When Nb on Sn's site next to a vacancy of Sn in rutile SnO2 (space group P42/mnm) is calculated with hybrid DFT (HSE06) (remark: Nb_Sn–v_Sn(+1) can rearrange into a lower defect; the host may rearrange around Nb_Sn–v_Sn(+1); Nb_Sn–v_Sn can rearrange into a lower defect; another spin is within 0.1 eV), the net spin moment (charge +1) is 0 μB.
We ran hybrid DFT (HSE06) on Si vacancy in alpha-quartz SiO2 (space group P3221) (remark: the host may rearrange around v_Si(-2)) and found that its net spin moment (charge -2) is 0 μB.